First-principles data

Task: estimate the PET-OMat-S (machine-learned potential) result for SrRhGe3 (I4mm).
Answer: E_f -0.58 eV per atom

Task: estimate the optB88-vdW result for AgAuAs2O4 (Pm).
Answer: E_f -0.76 eV per atom

Q: What does r²SCAN give for YAuGa (P63/mmc)?
A: The E_f is -0.90 eV per atom.

Q: What does BEEF-vdW give for FeAlH6 (R-3)?
A: The E_f is 0.27 eV per atom.

Task: estimate the PET-MAD-S 1.6 (machine-learned potential) result for NbWTiC3 (Amm2).
Answer: E_f -0.34 eV per atom

Task: estimate the HSE result for Zn3MoN4 (I-42m).
Answer: E_f -0.21 eV per atom

Q: What does HSE give for MoP (Cmcm)?
A: The E_f is -0.40 eV per atom.

Task: estimate the r²SCAN result for ordered Sc0.4In0.2Al0.4N (R-3m).
Answer: E_f -1.37 eV per atom

Q: What does rSCAN give for NaCdSb (P63/mmc)?
A: The E_f is -0.37 eV per atom.

Task: estimate the SCAN result for Ta3Mo4 (R-3m) (remark: doubtful: it includes the strain energy of another functional's geometry).
Answer: E_f -0.20 eV per atom

Task: estimate the TPSS result for AgCuIn2Se4 (I-42m) (remark: doubtful: it includes the strain energy of another functional's geometry).
Answer: E_f -0.37 eV per atom

Task: estimate the r²SCAN result for Sc2InGa3N6 (Pm).
Answer: E_f -0.75 eV per atom

Q: What does GGA-PBEsol give for Ba3MgO4 (P63/mmc)?
A: The E_f is -2.32 eV per atom.

Task: estimate the PET-OMat-S (machine-learned potential) result for ScPdCu4 (F-43m).
Answer: E_f -0.34 eV per atom

Q: What does MACE-MPA-0 (machine-learned potential) give for ordered Mo1.5W1.5Pt (C2)?
A: The E_f is 0.03 eV per atom.

Task: estimate the r2SCAN-L result for Fr2RhF5 (P4/mmm) (remark: doubtful: it includes the strain energy of another functional's geometry).
Answer: E_f -2.35 eV per atom